At the r2SCAN+rVV10 level, Cu2HgSnTeSe3 (space group Cm) shows a B0 of 60 GPa.
According to r2SCAN+U, NiGeTaO6 (space group P42nm) has a B0 of 208 GPa.